Relaxed structures from a DFT study of the etch step (*O)3Si(NH2) + HF(g) → (*O)3SiF + NH3(g) (HF replacing NH2) on α-cristobalite SiO2(101) with 4.9 NH2 per nm²

They can include metastable forms, forms that only their symmetry keeps from distorting, and reference structures, such as a clean host or a free molecule. Many lattices were held, and may come from another functional. Learned potentials proposed many of the starting structures, and made any amorphous part.

A slab (1 F, 25 H, 8 N, 56 O and 32 Si atoms), relaxed in r2SCAN+rVV10 with the first 40 atoms held:
122
Lattice="12.8567 0 0 -2.0524 12.6918 0 0 0 25" pbc="T T F"
H 7.08 2.814 6
H 3.353 5.987 6
H -0.375 9.16 6
H 8.755 12.333 6
H 1.73 0.184 6.474
H 10.859 3.357 6.474
H 7.132 6.53 6.474
H 3.405 9.703 6.474
O 5.86 1.102 7.332
O 2.133 4.275 7.332
O 11.262 7.448 7.332
O 7.535 10.621 7.332
Si 6.589 2.542 7.355
Si 2.862 5.715 7.355
Si -0.866 8.888 7.355
Si 8.264 12.061 7.355
Si 2.254 0.295 7.843
O 9.267 0.518 7.774
Si 11.383 3.467 7.843
O 5.539 3.691 7.774
Si 7.656 6.64 7.843
O 1.812 6.864 7.774
Si 3.929 9.813 7.843
O 10.941 10.037 7.774
O 0 2.816 7.898
O 9.129 5.989 7.898
O 5.402 9.162 7.898
O 1.675 12.335 7.898
Si 5.232 0.017 8.345
O 2.383 1.84 8.29
Si 1.505 3.19 8.345
O 11.512 5.013 8.29
Si 10.634 6.363 8.345
O 7.785 8.186 8.29
Si 6.907 9.536 8.345
O 4.058 11.358 8.29
O 7.806 2.577 8.414
O 4.078 5.75 8.414
O 0.351 8.923 8.414
O 9.481 12.096 8.414
Si 9.103 1.718 8.849
Si 5.374 4.889 8.841
Si 1.652 8.065 8.85
Si 10.778 11.242 8.844
O 10.408 2.675 8.866
O 6.68 5.844 8.869
O 2.955 9.02 8.87
O -0.772 12.191 8.868
O 5.293 0.645 9.824
O 1.569 3.831 9.824
O 10.659 6.974 9.843
O 6.898 10.184 9.835
O 8.898 1.127 10.33
O 5.138 4.278 10.316
O 10.567 10.658 10.334
O 1.471 7.485 10.352
Si 4.711 0.371 11.297
O 0.276 2.11 11.306
Si 1.009 3.549 11.305
O 9.379 5.212 11.324
Si 10.101 6.658 11.321
O 5.635 8.477 11.321
Si 6.325 9.959 11.336
O 1.858 11.647 11.281
O 3.675 1.567 11.641
O -0.038 4.72 11.683
O 11.033 0.623 11.828
Si 9.518 1.187 11.821
O 7.249 3.76 11.825
Si 5.78 4.42 11.788
O 9.044 7.803 11.752
Si -1.701 10.798 11.829
O 5.305 11.083 11.834
Si 2.042 7.64 11.857
O -0.231 10.13 11.919
O 3.521 7.005 12.004
O 5.924 5.985 12.186
Si 12.513 1.03 12.339
O 9.592 2.735 12.332
Si 8.75 4.11 12.337
Si 5.067 7.356 12.328
O 2.143 9.192 12.31
Si 1.276 10.565 12.325
O -1.549 12.334 12.314
O 5.87 0.373 12.4
O 2.206 3.584 12.392
O 11.305 6.712 12.399
O 7.574 9.918 12.385
O 8.645 0.274 12.792
Si 3.507 2.698 12.794
O 4.821 3.653 12.845
Si -0.235 5.864 12.817
Si 8.857 9.033 12.786
O 10.169 9.988 12.823
O 1.064 6.835 12.868
Si 5.106 12.293 13.053
N -0.216 1.697 13.906
N 8.828 4.764 13.926
N 5.206 7.976 13.934
H 4.672 9.901 13.945
N 1.457 11.239 13.897
H -0.425 2.687 14.014
H 1.288 12.241 13.989
H 8.278 5.608 14.059
H 3.395 10.972 14.122
H 6.18 8.027 14.239
N 4.434 10.881 14.17
N 3.256 1.977 14.314
N -0.487 5.166 14.348
N 8.543 8.351 14.338
F 7.06 0.44 14.511
H 4.685 7.455 14.63
H 9.237 7.672 14.636
H 12.234 1.179 14.673
H 2.307 1.957 14.665
H 8.592 4.109 14.662
H 11.411 5.091 14.664
H 0.989 10.755 14.654
H 3.946 2.072 15.043
H 0.155 5.338 15.105
H 8.429 9.024 15.087
H 4.68 11.072 15.137

A slab (1 F, 25 H, 8 N, 56 O and 32 Si atoms), relaxed in r2SCAN+rVV10 with the first 40 atoms held:
122
Lattice="12.8567 0 0 -2.0524 12.6918 0 0 0 25" pbc="T T F"
H 7.08 2.814 6
H 3.353 5.987 6
H -0.375 9.16 6
H 8.755 12.333 6
H 1.73 0.184 6.474
H 10.859 3.357 6.474
H 7.132 6.53 6.474
H 3.405 9.703 6.474
O 5.86 1.102 7.332
O 2.133 4.275 7.332
O 11.262 7.448 7.332
O 7.535 10.621 7.332
Si 6.589 2.542 7.355
Si 2.862 5.715 7.355
Si -0.866 8.888 7.355
Si 8.264 12.061 7.355
Si 2.254 0.295 7.843
O 9.267 0.518 7.774
Si 11.383 3.467 7.843
O 5.539 3.691 7.774
Si 7.656 6.64 7.843
O 1.812 6.864 7.774
Si 3.929 9.813 7.843
O 10.941 10.037 7.774
O 0 2.816 7.898
O 9.129 5.989 7.898
O 5.402 9.162 7.898
O 1.675 12.335 7.898
Si 5.232 0.017 8.345
O 2.383 1.84 8.29
Si 1.505 3.19 8.345
O 11.512 5.013 8.29
Si 10.634 6.363 8.345
O 7.785 8.186 8.29
Si 6.907 9.536 8.345
O 4.058 11.358 8.29
O 7.806 2.577 8.414
O 4.078 5.75 8.414
O 0.351 8.923 8.414
O 9.481 12.096 8.414
Si 9.105 1.719 8.848
Si 5.375 4.89 8.84
Si 10.771 11.241 8.839
O 10.408 2.678 8.863
O 6.679 5.845 8.868
Si 1.653 8.065 8.853
O 2.954 9.023 8.87
O -0.77 12.182 8.871
O 5.285 0.619 9.847
O 1.557 3.823 9.826
O 10.675 6.997 9.832
O 6.949 10.146 9.843
O 8.91 1.132 10.328
O 5.14 4.272 10.309
O 10.479 10.67 10.32
O 1.492 7.485 10.358
Si 4.721 0.422 11.347
O 0.204 2.145 11.321
Si 0.967 3.569 11.3
O 9.306 5.299 11.287
Si 10.088 6.708 11.302
O 5.578 8.594 11.438
Si 6.399 10.001 11.353
O 1.868 11.696 11.38
O -0.067 4.762 11.644
O 3.699 1.633 11.672
O 9.06 7.881 11.719
Si 9.479 1.278 11.835
Si 5.766 4.468 11.783
O -0.277 10.152 11.758
Si -1.743 10.827 11.79
O 5.501 11.256 11.75
O 10.967 0.636 11.921
O 7.229 3.797 11.861
Si 2.014 7.663 11.879
O 5.918 6.048 12.109
O 3.507 7.085 12.09
O 9.643 2.85 12.239
Si 8.74 4.181 12.316
O 2.052 9.228 12.313
Si 1.166 10.596 12.325
O -1.579 12.363 12.265
Si 12.471 1.05 12.358
O 2.157 3.614 12.392
O 11.272 6.729 12.404
Si 5.067 7.398 12.397
O 7.61 9.947 12.436
O 5.866 0.44 12.477
Si 3.482 2.776 12.814
O 4.781 3.753 12.848
Si -0.267 5.874 12.807
Si 8.895 9.055 12.814
O 8.495 0.563 12.852
O 1.028 6.851 12.871
O 10.198 10.021 12.851
H 3.707 10.171 12.945
Si 5.103 12.28 13.036
N 4.12 10.717 13.699
N -0.194 1.686 13.933
N 8.857 4.815 13.909
N 1.142 11.222 13.92
N 5.27 7.899 14.031
H 0.934 12.215 13.989
H -0.377 2.681 14.051
H 8.305 5.652 14.075
H 4.707 10.041 14.195
N -0.516 5.15 14.325
H 6.252 7.956 14.301
N 8.606 8.329 14.346
H 3.347 10.99 14.309
N 3.201 2.168 14.366
H 2.258 1.926 14.638
H 8.652 4.147 14.643
H 11.382 5.065 14.639
H 9.319 7.666 14.632
H 0.593 10.72 14.607
H 12.234 1.176 14.694
H 4.787 7.324 14.713
F 5.155 12.582 14.657
H 3.922 1.81 14.97
H 0.133 5.289 15.082
H 8.456 8.977 15.111

A slab (1 F, 25 H, 8 N, 56 O and 32 Si atoms), relaxed in r2SCAN+rVV10 with the first 40 atoms held:
122
Lattice="12.8567 0 0 -2.0524 12.6918 0 0 0 25" pbc="T T F"
H 7.08 2.814 6
H 3.353 5.987 6
H -0.375 9.16 6
H 8.755 12.333 6
H 1.73 0.184 6.474
H 10.859 3.357 6.474
H 7.132 6.53 6.474
H 3.405 9.703 6.474
O 5.86 1.102 7.332
O 2.133 4.275 7.332
O 11.262 7.448 7.332
O 7.535 10.621 7.332
Si 6.589 2.542 7.355
Si 2.862 5.715 7.355
Si -0.866 8.888 7.355
Si 8.264 12.061 7.355
Si 2.254 0.295 7.843
O 9.267 0.518 7.774
Si 11.383 3.467 7.843
O 5.539 3.691 7.774
Si 7.656 6.64 7.843
O 1.812 6.864 7.774
Si 3.929 9.813 7.843
O 10.941 10.037 7.774
O 0 2.816 7.898
O 9.129 5.989 7.898
O 5.402 9.162 7.898
O 1.675 12.335 7.898
Si 5.232 0.017 8.345
O 2.383 1.84 8.29
Si 1.505 3.19 8.345
O 11.512 5.013 8.29
Si 10.634 6.363 8.345
O 7.785 8.186 8.29
Si 6.907 9.536 8.345
O 4.058 11.358 8.29
O 7.806 2.577 8.414
O 4.078 5.75 8.414
O 0.351 8.923 8.414
O 9.481 12.096 8.414
Si 9.106 1.723 8.845
Si 5.373 4.89 8.842
Si 10.778 11.24 8.845
O 10.409 2.677 8.868
O 6.679 5.844 8.868
Si 1.651 8.065 8.855
O 2.957 9.018 8.866
O -0.773 12.192 8.867
O 5.269 0.646 9.834
O 1.553 3.826 9.823
O 10.67 6.996 9.831
O 6.93 10.146 9.846
O 8.921 1.148 10.343
O 5.143 4.266 10.311
O 10.537 10.673 10.335
O 1.472 7.485 10.353
Si 4.666 0.376 11.309
O 0.203 2.153 11.325
Si 0.972 3.577 11.302
O 9.303 5.309 11.294
Si 10.09 6.721 11.307
Si 6.38 9.89 11.339
O 1.87 11.638 11.294
O 5.651 8.453 11.392
O 3.647 1.561 11.706
O -0.064 4.764 11.651
O 9.063 7.897 11.719
O 5.336 11.061 11.734
Si 9.519 1.318 11.836
O 7.243 3.758 11.844
Si 5.767 4.416 11.791
O -0.215 10.17 11.829
Si -1.681 10.825 11.813
Si 2.04 7.652 11.863
O 10.982 0.656 11.956
O 3.51 6.987 11.994
O 5.914 5.975 12.189
O 9.638 2.866 12.294
Si 8.727 4.205 12.327
O 2.159 9.2 12.299
O -1.555 12.371 12.279
O 5.883 0.416 12.391
Si 12.505 1.056 12.377
O 2.173 3.613 12.38
O 11.277 6.735 12.402
Si 5.04 7.33 12.386
O 7.589 9.961 12.415
Si 1.273 10.56 12.369
O 8.504 0.547 12.835
Si 3.462 2.735 12.826
O 4.804 3.65 12.838
Si -0.254 5.89 12.807
Si 8.893 9.083 12.807
O 10.195 10.042 12.836
Si 5.158 12.285 12.763
O 1.045 6.854 12.864
N -0.154 1.703 13.942
N 8.813 4.864 13.907
N 1.289 11.143 13.94
H 8.301 5.731 14.041
N 5.131 7.9 13.998
H -0.343 2.694 14.077
F 4.988 11.716 14.233
H 0.925 12.056 14.165
N -0.501 5.163 14.328
H 6.078 8.114 14.304
N 8.592 8.372 14.34
N 3.159 2.193 14.399
H 2.213 1.884 14.593
H 11.396 5.1 14.644
H 12.358 1.172 14.73
H 8.583 4.231 14.663
H 4.711 7.283 14.683
H 9.333 7.759 14.664
H 1.882 10.739 14.67
H 3.852 1.676 14.917
H 0.135 5.358 15.086
H 8.383 9.027 15.085
H 3.838 9.438 15.112
N 3.295 9.923 15.827
H 3.887 10.672 16.165
H 3.154 9.275 16.595

A slab (1 F, 25 H, 8 N, 56 O and 32 Si atoms), relaxed in r2SCAN+rVV10 with the first 40 atoms held:
122
Lattice="12.8567 0 0 -2.0524 12.6918 0 0 0 25" pbc="T T F"
H 7.08 2.814 6
H 3.353 5.987 6
H -0.375 9.16 6
H 8.755 12.333 6
H 1.73 0.184 6.474
H 10.859 3.357 6.474
H 7.132 6.53 6.474
H 3.405 9.703 6.474
O 5.86 1.102 7.332
O 2.133 4.275 7.332
O 11.262 7.448 7.332
O 7.535 10.621 7.332
Si 6.589 2.542 7.355
Si 2.862 5.715 7.355
Si -0.866 8.888 7.355
Si 8.264 12.061 7.355
Si 2.254 0.295 7.843
O 9.267 0.518 7.774
Si 11.383 3.467 7.843
O 5.539 3.691 7.774
Si 7.656 6.64 7.843
O 1.812 6.864 7.774
Si 3.929 9.813 7.843
O 10.941 10.037 7.774
O 0 2.816 7.898
O 9.129 5.989 7.898
O 5.402 9.162 7.898
O 1.675 12.335 7.898
Si 5.232 0.017 8.345
O 2.383 1.84 8.29
Si 1.505 3.19 8.345
O 11.512 5.013 8.29
Si 10.634 6.363 8.345
O 7.785 8.186 8.29
Si 6.907 9.536 8.345
O 4.058 11.358 8.29
O 7.806 2.577 8.414
O 4.078 5.75 8.414
O 0.351 8.923 8.414
O 9.481 12.096 8.414
Si 9.104 1.72 8.849
Si 5.377 4.892 8.849
Si 1.648 8.066 8.849
O 10.409 2.673 8.867
O 6.68 5.849 8.867
O 2.955 9.018 8.869
Si 10.78 11.239 8.853
O -0.771 12.192 8.867
O 5.275 0.66 9.816
O 1.554 3.81 9.835
O 10.673 6.998 9.825
O 6.908 10.171 9.835
O 8.899 1.144 10.346
O 5.177 4.313 10.341
O 1.429 7.499 10.346
O 10.586 10.671 10.354
Si 4.658 0.437 11.281
O 0.166 2.162 11.33
Si 0.953 3.576 11.312
O 9.294 5.34 11.323
Si 10.075 6.755 11.299
O 5.559 8.506 11.349
Si 6.341 9.922 11.322
O 1.864 11.689 11.327
O 3.633 1.63 11.609
O -0.065 4.786 11.643
O 9.052 7.956 11.645
O 5.31 11.098 11.746
Si 9.49 1.323 11.843
Si 5.753 4.462 11.845
Si 2.013 7.654 11.845
O 3.485 6.996 11.931
Si -1.699 10.838 11.86
O 10.952 0.657 11.956
O 7.229 3.821 11.954
O -0.219 10.2 11.98
O 5.871 0.492 12.349
O 9.607 2.874 12.279
O 5.872 6.021 12.282
O 2.147 9.207 12.292
O -1.595 12.387 12.313
Si 12.464 1.075 12.393
O 2.129 3.585 12.425
Si 8.741 4.242 12.379
O 11.274 6.775 12.382
Si 5 7.378 12.366
O 7.552 9.948 12.39
Si 1.305 10.593 12.38
Si 3.449 2.722 12.811
O 4.755 3.687 12.848
Si -0.275 5.909 12.799
Si 8.863 9.082 12.8
Si 5.111 12.327 12.787
O 8.493 0.543 12.859
O 1.029 6.876 12.869
O 10.172 10.036 12.868
N -0.219 1.738 13.95
N 8.933 4.89 13.944
N 1.547 11.24 13.944
N 5.168 7.983 13.964
H -0.39 2.733 14.073
H 8.741 5.881 14.072
H 4.679 8.852 14.148
H 1.344 12.233 14.069
N 3.254 1.961 14.307
N -0.534 5.175 14.313
N 8.607 8.355 14.318
H 3.823 11.351 14.442
N 4.727 11.83 14.399
H 11.352 5.081 14.593
H 7.639 8.263 14.606
H 12.285 1.221 14.743
H 2.334 1.912 14.719
H 8.557 4.362 14.721
H 4.955 7.327 14.705
H 1.175 10.722 14.729
H 5.431 11.319 14.917
H 4.022 1.881 14.962
H 0.064 5.403 15.092
H 9.211 8.581 15.093
H 6.297 0.469 15.202
F 5.92 1.243 15.668

A slab (1 F, 22 H, 7 N, 56 O and 32 Si atoms), relaxed in r2SCAN+rVV10 with the first 40 atoms held:
118
Lattice="12.8567 0 0 -2.0524 12.6918 0 0 0 25" pbc="T T F"
H 7.08 2.814 6
H 3.353 5.987 6
H -0.375 9.16 6
H 8.755 12.333 6
H 1.73 0.184 6.474
H 10.859 3.357 6.474
H 7.132 6.53 6.474
H 3.405 9.703 6.474
O 5.86 1.102 7.332
O 2.133 4.275 7.332
O 11.262 7.448 7.332
O 7.535 10.621 7.332
Si 6.589 2.542 7.355
Si 2.862 5.715 7.355
Si -0.866 8.888 7.355
Si 8.264 12.061 7.355
Si 2.254 0.295 7.843
O 9.267 0.518 7.774
Si 11.383 3.467 7.843
O 5.539 3.691 7.774
Si 7.656 6.64 7.843
O 1.812 6.864 7.774
Si 3.929 9.813 7.843
O 10.941 10.037 7.774
O 0 2.816 7.898
O 9.129 5.989 7.898
O 5.402 9.162 7.898
O 1.675 12.335 7.898
Si 5.232 0.017 8.345
O 2.383 1.84 8.29
Si 1.505 3.19 8.345
O 11.512 5.013 8.29
Si 10.634 6.363 8.345
O 7.785 8.186 8.29
Si 6.907 9.536 8.345
O 4.058 11.358 8.29
O 7.806 2.577 8.414
O 4.078 5.75 8.414
O 0.351 8.923 8.414
O 9.481 12.096 8.414
Si 9.105 1.722 8.846
Si 5.374 4.89 8.844
Si 10.779 11.241 8.846
O 10.409 2.676 8.867
O 6.681 5.843 8.867
Si 1.651 8.064 8.852
O 2.956 9.019 8.867
O -0.772 12.193 8.867
O 5.268 0.651 9.831
O 1.55 3.822 9.825
O 10.668 6.991 9.833
O 6.932 10.156 9.841
O 8.913 1.148 10.344
O 5.142 4.278 10.318
O 1.463 7.481 10.348
O 10.559 10.675 10.34
Si 4.652 0.376 11.297
O 0.179 2.161 11.326
Si 0.962 3.577 11.302
O 9.311 5.299 11.306
Si 10.088 6.717 11.31
O 5.658 8.417 11.324
Si 6.362 9.867 11.323
O 1.849 11.638 11.266
O 3.634 1.559 11.696
O -0.061 4.775 11.651
O 9.061 7.894 11.719
O 5.308 11.03 11.721
Si 9.497 1.305 11.843
Si 5.759 4.426 11.803
Si -1.702 10.839 11.834
O 7.234 3.767 11.855
Si 2.037 7.65 11.853
O -0.233 10.187 11.914
O 10.964 0.652 11.965
O 3.505 6.992 11.988
O 5.904 5.979 12.218
O 9.611 2.849 12.315
Si 8.72 4.203 12.341
O 2.159 9.206 12.271
O -1.572 12.386 12.294
O 5.861 0.389 12.386
Si 12.482 1.068 12.384
O 2.162 3.601 12.381
O 11.277 6.741 12.403
Si 5.036 7.346 12.378
O 7.56 9.939 12.412
Si 1.281 10.563 12.354
O 8.481 0.512 12.827
Si 3.455 2.729 12.823
O 4.795 3.644 12.837
Si -0.255 5.897 12.809
Si 8.871 9.075 12.808
O 10.159 10.055 12.839
Si 5.134 12.251 12.755
O 1.042 6.867 12.865
N -0.18 1.724 13.946
N 8.814 4.868 13.917
N 5.112 7.998 13.941
N 1.356 11.145 13.947
H 8.314 5.744 14.045
H -0.363 2.717 14.074
H 1.003 12.076 14.133
F 4.931 11.684 14.221
N -0.502 5.168 14.328
N 8.578 8.362 14.34
N 3.158 2.163 14.384
H 6.03 8.126 14.351
H 2.215 10.992 14.458
H 2.215 1.899 14.637
H 11.395 5.11 14.645
H 4.447 7.69 14.634
H 12.32 1.201 14.734
H 8.572 4.244 14.676
H 9.335 7.778 14.68
H 3.869 1.82 15.006
H 0.136 5.358 15.085
H 8.327 9.008 15.079

A slab (1 F, 25 H, 8 N, 56 O and 32 Si atoms), relaxed in r2SCAN+rVV10 with the first 40 atoms held:
122
Lattice="12.8567 0 0 -2.0524 12.6918 0 0 0 25" pbc="T T F"
H 7.08 2.814 6
H 3.353 5.987 6
H -0.375 9.16 6
H 8.755 12.333 6
H 1.73 0.184 6.474
H 10.859 3.357 6.474
H 7.132 6.53 6.474
H 3.405 9.703 6.474
O 5.86 1.102 7.332
O 2.133 4.275 7.332
O 11.262 7.448 7.332
O 7.535 10.621 7.332
Si 6.589 2.542 7.355
Si 2.862 5.715 7.355
Si -0.866 8.888 7.355
Si 8.264 12.061 7.355
Si 2.254 0.295 7.843
O 9.267 0.518 7.774
Si 11.383 3.467 7.843
O 5.539 3.691 7.774
Si 7.656 6.64 7.843
O 1.812 6.864 7.774
Si 3.929 9.813 7.843
O 10.941 10.037 7.774
O 0 2.816 7.898
O 9.129 5.989 7.898
O 5.402 9.162 7.898
O 1.675 12.335 7.898
Si 5.232 0.017 8.345
O 2.383 1.84 8.29
Si 1.505 3.19 8.345
O 11.512 5.013 8.29
Si 10.634 6.363 8.345
O 7.785 8.186 8.29
Si 6.907 9.536 8.345
O 4.058 11.358 8.29
O 7.806 2.577 8.414
O 4.078 5.75 8.414
O 0.351 8.923 8.414
O 9.481 12.096 8.414
Si 9.105 1.722 8.85
Si 1.647 8.063 8.85
Si 10.781 11.24 8.848
O 10.41 2.673 8.867
Si 5.375 4.891 8.851
O 6.681 5.845 8.867
O 2.955 9.017 8.869
O -0.772 12.194 8.867
O 5.27 0.664 9.819
O 1.55 3.834 9.82
O 10.681 6.996 9.827
O 6.921 10.15 9.845
O 5.162 4.303 10.341
O 1.422 7.48 10.339
O 10.586 10.669 10.344
O 8.908 1.157 10.353
Si 4.678 0.42 11.293
O 0.181 2.177 11.32
Si 0.956 3.596 11.295
O 9.289 5.35 11.32
Si 10.084 6.76 11.302
Si 6.363 9.892 11.338
O 1.885 11.677 11.324
O 5.623 8.462 11.383
O -0.072 4.789 11.643
O 3.633 1.592 11.655
O 9.087 7.97 11.665
O 5.322 11.074 11.728
Si 5.748 4.473 11.841
Si 2.015 7.64 11.836
Si -1.687 10.848 11.842
Si 9.496 1.34 11.85
O 7.223 3.822 11.935
O 3.477 6.964 11.916
O 10.962 0.685 11.971
O -0.212 10.205 11.957
O 9.603 2.89 12.302
O 5.862 6.022 12.276
O 2.142 9.193 12.26
O -1.57 12.403 12.275
O 5.903 0.471 12.352
Si 12.486 1.084 12.378
O 2.159 3.622 12.373
Si 8.727 4.255 12.371
O 11.275 6.772 12.395
Si 4.97 7.378 12.4
O 7.562 9.953 12.423
Si 1.314 10.578 12.369
Si 3.452 2.737 12.797
Si -0.272 5.908 12.803
Si 8.881 9.095 12.819
Si 5.146 12.291 12.771
O 8.496 0.553 12.861
O 4.77 3.677 12.864
O 1.033 6.87 12.874
O 10.178 10.073 12.852
N -0.154 1.733 13.942
N 8.89 4.918 13.938
N 1.558 11.212 13.936
N 4.871 8.036 13.952
H -0.35 2.724 14.074
H 8.544 5.869 14.06
H 1.361 12.199 14.088
N 3.2 2.001 14.317
N -0.529 5.167 14.317
N 8.616 8.361 14.331
H 5.638 8.515 14.408
H 3.982 11.163 14.394
N 4.888 11.64 14.368
H 2.218 1.852 14.539
H 11.354 5.086 14.596
H 4.276 7.59 14.634
H 12.344 1.204 14.726
H 8.574 4.349 14.713
H 1.227 10.671 14.723
H 9.44 8.081 14.847
H 7.979 8.867 14.941
H 5.867 10.684 14.969
H 3.693 2.376 15.114
H 0.064 5.409 15.095
H 4.834 12.383 15.062
F 6.467 10.027 15.464
